Calculated properties

Compound & Symmetry & Case & Method & Result & lab value \\
\hline
Li2Sb2Se3S & Pm & - & DFT-PBE & density 4.515 g/cm³; mean distance to the nearest neighbour 2.623 Å; lattice constant a 5.776 Å; lattice constant b 5.667 Å; lattice constant c 5.921 Å; β of the conventional cell 92.74 ° & - \\
Si2SnGe & P2_1/m & - & DFT-PBEsol & mean distance from Sn to its 4 nearest neighbours 2.583 Å; mean distance from Ge to its 4 nearest neighbours 2.452 Å & - \\
zinc-blende CdS & F-43m & (110) surface, 18.5 Å film & DFT-PBEsol & ionization energy 5.98 eV & CdS (phase not stated): ionisation energy = 6.7 eV (single crystal, (110) face, 1x1 surface) \\
Ga4TeS3Se2 & P1 & - & DFT-PBE & volume 25.5 Å³ per atom & - \\
δ-CsPbI3 & Pnma & (010) surface, 7.1 Å film & DFT-PBEsol & mean distance to the nearest neighbour 3.208 Å; distance between the film's outermost nuclei 7.101 Å; shortest distance between two atoms 2.955 Å & - \\
TaW2Mo2N5 & P3m1 & neutral W vacancy (site 1 of 2), 40-atom cell & AM05 & density of states within about 0.4 eV of the Fermi level 0.399 states/eV per atom & - \\
PtPdSi2 & Pmc2_1 & (0 1 0) surface, 5.9 Å thick & DFT (LDA) & mean distance to the nearest neighbour 2.348 Å; distance between the film's outermost nuclei 4.609 Å; shortest distance between two atoms 2.317 Å & - \\
WGeSi & I4mm & (1 1 0) surface, 4.6 Å thick & DFT-PBE & density of states within about 0.2 eV of the Fermi level 0.922 states/eV per atom & - \\
MgCuAl2 & Cmcm & point defect Li_Cu, 12.5% Li-doped & DFT-r2SCAN & density of states within about 0.4 eV of the Fermi level 0.257 states/eV per atom & - \\
PtNiSi2 & Pmc2_1 & (0 1 0) surface, 11.7 Å thick & optB88-vdW & work function 4.70 eV & - \\
NbWCN & P3m1 & - & DFT-PBEsol & calculated band gap 0.00 eV & - \\
SnSi2GeO8 & P-1 & - & DFT-PBEsol & formation energy -2.23 eV per atom & - \\